alpha-quartz-type ferric orthophosphate; r²SCAN+U; density ρ: 3.02 g/cm^3; formation energy with respect to competing phases: 16 meV/atom; vs experimental value: density = 3.05 g/cm³ (α, 298 K, average of five determinations, crystal structure)
hexagonal WSi2 in P6222; GGA-PBEsol; density ρ: 9.99 g/cm^3; D(EF): 0.02 per eV per atom; vs experimental value: density = 10.12 g/cm³ (CrSi2 type (C40), X-ray density)
ScIn in P4/mmm; r2SCAN meta-GGA; density ρ: 5.96 g/cm^3; formation energy with respect to competing phases: -62 meV/atom; cohesive energy Ec: 3.77 eV atom⁻¹; D(EF): 0.54 per eV per atom
Ba2CuGeSi2 in Fmmm; r²SCAN+rVV10; density ρ: 5.09 g/cm^3; formation energy with respect to competing phases: 1 meV/atom; cohesive energy Ec: 4.26 eV atom⁻¹; D(EF): 0.17 per eV per atom
Ba2SbBr in R-3m; r²SCAN+rVV10; density ρ: 4.76 g/cm^3; formation energy with respect to competing phases: 28 meV/atom; cohesive energy Ec: 3.98 eV atom⁻¹
SrCu2Sb2 in I4/mmm; r2SCAN meta-GGA; density ρ: 6.61 g/cm^3; formation energy with respect to competing phases: 49 meV/atom; cohesive energy Ec: 3.39 eV atom⁻¹; D(EF): 0.35 per eV per atom
silver gallium ditelluride in I-42d; r²SCAN+rVV10; density ρ: 5.96 g/cm^3; formation energy with respect to competing phases: -25 meV/atom; cohesive energy Ec: 3.10 eV atom⁻¹; vs experimental value: density = 6.05 g/cm³ (chalcopyrite, X-ray), cohesive energy = 2.81 eV per atom (mass spectrometry)
LiCrGeO4 in P4122; r2SCAN meta-GGA; density ρ: 4.71 g/cm^3; formation energy with respect to competing phases: -36 meV/atom; cohesive energy Ec: 5.11 eV atom⁻¹; vs experimental value: LiCrGeO4 (spinel, Fd-3m): density = 4.72 g/cm³ (X-ray density)
Gd3AlO6 in Cmc21; r2SCAN meta-GGA; density ρ: 7.24 g/cm^3; formation energy with respect to competing phases: 12 meV/atom; cohesive energy Ec: 6.91 eV atom⁻¹
CaMg2Sb2 in P-3m1; r2SCAN meta-GGA; density ρ: 3.87 g/cm^3; formation energy with respect to competing phases: -97 meV/atom; vs experimental value: density = 3.95 g/cm³ (Al2CaSi2 type, direct density measurement)
ordered Ga0.2Al0.8Sb in I-4; r2SCAN meta-GGA; density ρ: 4.45 g/cm^3; formation energy with respect to competing phases: 2 meV/atom; cohesive energy Ec: 3.25 eV atom⁻¹
CsCl-type MnHg; r2SCAN meta-GGA; density ρ: 11.60 g/cm^3; formation energy with respect to competing phases: 35 meV/atom; cohesive energy Ec: 1.81 eV atom⁻¹; D(EF): 0.46 per eV per atom
Ta3MoS8 in Cm; r²SCAN+rVV10; density ρ: 6.47 g/cm^3; formation energy with respect to competing phases: 7 meV/atom; cohesive energy Ec: 5.79 eV atom⁻¹; D(EF): 0.23 per eV per atom
Ti2Ta3Mo4 in P-3m1; r2SCAN meta-GGA; density ρ: 11.45 g/cm^3; formation energy with respect to competing phases: 46 meV/atom; cohesive energy Ec: 6.31 eV atom⁻¹; D(EF): 1.04 per eV per atom
NaCaYMoO6 in P21, no spin; r2SCAN meta-GGA; density ρ: 4.50 g/cm^3; cohesive energy Ec: 5.86 eV atom⁻¹
Ba3Bi5 in Fdd2; r²SCAN+rVV10; density ρ: 7.80 g/cm^3; formation energy with respect to competing phases: 1 meV/atom; cohesive energy Ec: 3.31 eV atom⁻¹; D(EF): 0.40 per eV per atom
Sc3S4 in I4/mmm; r2SCAN meta-GGA; density ρ: 3.17 g/cm^3; formation energy with respect to competing phases: 49 meV/atom; cohesive energy Ec: 5.58 eV atom⁻¹; D(EF): 0.26 per eV per atom
rhombohedral tetraaluminium tricarbide; r²SCAN+rVV10; density ρ: 2.99 g/cm^3; formation energy with respect to competing phases: -225 meV/atom; cohesive energy Ec: 5.67 eV atom⁻¹; vs experimental value: density = 3 g/cm³ (X-ray density, X-ray diffraction)
LaGeSb in Cmcm; rev-vdW-DF2; density ρ: 6.85 g/cm^3; formation energy with respect to competing phases: 12 meV/atom; D(EF): 0.34 per eV per atom
TmZr2Pb in Cmcm; r2SCAN meta-GGA; density ρ: 9.05 g/cm^3; formation energy with respect to competing phases: -14 meV/atom; D(EF): 0.35 per eV per atom
Pd4Cu in I4/mmm; GGA-PBEsol; density ρ: 11.65 g/cm^3; formation energy with respect to competing phases: 10 meV/atom; D(EF): 1.82 per eV per atom
rock-salt lanthanum monoantimonide; r2SCAN meta-GGA; density ρ: 6.12 g/cm^3; formation energy with respect to competing phases: -291 meV/atom; cohesive energy Ec: 4.77 eV atom⁻¹; D(EF): 0.06 per eV per atom; vs experimental value: cohesive energy = 913 kJ/mol (heats of formation)
Re4As6Se3 in R3m; r2SCAN meta-GGA; density ρ: 9.40 g/cm^3; formation energy with respect to competing phases: -17 meV/atom; cohesive energy Ec: 4.47 eV atom⁻¹; D(EF): 0.05 per eV per atom
BaRh6Si4 in P-6m2; r2SCAN meta-GGA; density ρ: 8.67 g/cm^3; formation energy with respect to competing phases: 34 meV/atom; cohesive energy Ec: 5.67 eV atom⁻¹; D(EF): 0.32 per eV per atom
Li3MgGe in R3m; r²SCAN+rVV10; density ρ: 2.32 g/cm^3; formation energy with respect to competing phases: 61 meV/atom; cohesive energy Ec: 2.43 eV atom⁻¹; D(EF): 0.19 per eV per atom
Ru3GaGe2 in P-3m1; r2SCAN meta-GGA; density ρ: 10.61 g/cm^3; formation energy with respect to competing phases: 4 meV/atom; cohesive energy Ec: 5.20 eV atom⁻¹; D(EF): 0.26 per eV per atom
Sc4GeTe3 in I4/mmm; r2SCAN meta-GGA; density ρ: 5.38 g/cm^3; formation energy with respect to competing phases: 49 meV/atom; cohesive energy Ec: 4.58 eV atom⁻¹; D(EF): 0.48 per eV per atom
K3Ag3As2 in R-3m; r²SCAN+rVV10; density ρ: 4.58 g/cm^3; formation energy with respect to competing phases: -32 meV/atom; cohesive energy Ec: 2.72 eV atom⁻¹
ScCoNiSi3 in I4/mmm; r2SCAN meta-GGA; density ρ: 4.90 g/cm^3; formation energy with respect to competing phases: 50 meV/atom; cohesive energy Ec: 5.20 eV atom⁻¹; D(EF): 0.40 per eV per atom
Pr2Cu5Al5 in Pmmm; r2SCAN meta-GGA; density ρ: 6.02 g/cm^3; formation energy with respect to competing phases: -11 meV/atom; D(EF): 0.30 per eV per atom
caesium nitrate in Pmmn; rev-vdW-DF2; density ρ: 3.74 g/cm^3; formation energy with respect to competing phases: -140 meV/atom; vs experimental value: CsNO3 (α): density = 3.685 g/cm³ (293 K)
AgSn2Sb3 in P-3m1; r2SCAN meta-GGA; density ρ: 7.28 g/cm^3; formation energy with respect to competing phases: 103 meV/atom; cohesive energy Ec: 2.75 eV atom⁻¹; D(EF): 0.55 per eV per atom